First-principles data

Na2UZrN4 [P2/m] by hybrid DFT (HSE06) -> theoretical smallest direct band-gap energy E_g,dir 2.35 eV, theoretical band gap in the presence of spin-orbit coupling 2.01 eV, theoretical lowest direct bandgap including spin-orbit interaction 2.29 eV
Cs2NaLuI6 [Fm-3m] by hybrid DFT (HSE06) -> theoretical smallest direct band-gap energy E_g,dir 4.41 eV, theoretical band gap in the presence of spin-orbit coupling 4.15 eV, theoretical lowest direct bandgap including spin-orbit interaction 4.15 eV
Ba2Ca2BiAsO [I4mm] by GW (G0W0 from r2SCAN) -> theoretical smallest direct band-gap energy E_g,dir 1.28 eV, VBM quasiparticle weight Z 0.76, Z(CBM) 0.77, theoretical band gap in the presence of spin-orbit coupling 0.84 eV, theoretical lowest direct bandgap including spin-orbit interaction 0.84 eV
monoclinic Rb2 Rh2 S6 U1 [C2/m] by hybrid DFT (HSE06) -> theoretical smallest direct band-gap energy E_g,dir 1.85 eV
triclinic C12H15Cl2NO4 [P-1] by r2SCAN+rVV10 -> theoretical smallest direct band-gap energy E_g,dir 3.95 eV
cubic As1 F6 Na1 Rb2 [Fm-3m] by hybrid DFT (HSE06) -> theoretical smallest direct band-gap energy E_g,dir 6.08 eV, theoretical band gap in the presence of spin-orbit coupling 5.96 eV
monoclinic stannous phosphate [P21/c] by hybrid DFT (HSE06) -> theoretical smallest direct band-gap energy E_g,dir 4.65 eV, theoretical band gap in the presence of spin-orbit coupling 4.34 eV, theoretical lowest direct bandgap including spin-orbit interaction 4.64 eV
wolframite-type indium vanadate by hybrid DFT (HSE06) -> theoretical smallest direct band-gap energy E_g,dir 3.04 eV, theoretical band gap in the presence of spin-orbit coupling 3.04 eV
monoclinic Hf1 Mg2 N4 Zr1 [P2/m] by hybrid DFT (HSE06) -> theoretical smallest direct band-gap energy E_g,dir 2.10 eV, theoretical band gap in the presence of spin-orbit coupling 2.05 eV, theoretical lowest direct bandgap including spin-orbit interaction 2.06 eV
Ba3CdSb2O9 [P-3m1] by hybrid DFT (HSE06) -> theoretical smallest direct band-gap energy E_g,dir 2.10 eV, theoretical band gap in the presence of spin-orbit coupling 1.92 eV, theoretical lowest direct bandgap including spin-orbit interaction 2.07 eV
monoclinic Ag1 Ba1 Sb1 Se3 [C2/c] by r2SCAN+rVV10 -> theoretical smallest direct band-gap energy E_g,dir 1.31 eV, theoretical band gap in the presence of spin-orbit coupling 1.27 eV
KPbInCl6 [P-31c] by hybrid DFT (HSE06) -> theoretical smallest direct band-gap energy E_g,dir 4.87 eV, theoretical band gap in the presence of spin-orbit coupling 4.65 eV, theoretical lowest direct bandgap including spin-orbit interaction 4.71 eV
TlDyCdCl6 [P-31c] by hybrid DFT (HSE06) (remark: 4f levels left out) -> theoretical smallest direct band-gap energy E_g,dir 4.67 eV, theoretical band gap in the presence of spin-orbit coupling 4.62 eV, theoretical lowest direct bandgap including spin-orbit interaction 4.62 eV
monoclinic F8 Mn2 Ti1 [C2/m] by r2SCAN+U -> theoretical smallest direct band-gap energy E_g,dir 2.56 eV
tetragonal Ba1 Eu1 H2 I2 [P4mm] by r2SCAN+rVV10 -> theoretical smallest direct band-gap energy E_g,dir 1.01 eV, theoretical band gap in the presence of spin-orbit coupling 0.70 eV
tetragonal Ce1 O2 Sb2 U1 Zn2 [P4mm] by hybrid DFT (HSE06) -> theoretical smallest direct band-gap energy E_g,dir 0.74 eV